| Formula | System | Theory | Remark | Maximum of the proposed path's energy profile (separately adsorbed products set to zero) [eV] |
|---|---|---|---|---|
| loss of SiH3 from adsorbed Si3H8, giving SiH3SiH2* and SiH3*, on Si-terminated CoSi2(111) already carrying 6.3 CH2CHCH2 per nm² | 1.12 nm² of surface per periodic cell | rev-vdW-DF2 | this method missed its lab check on clean surfaces' barriers; the surface itself rearranges; the layer rearranges into a higher form than its reference, and a lower one may exist; the search may have missed a lower arrangement of the layer; no saddle, and the path may rise further | 1.48 |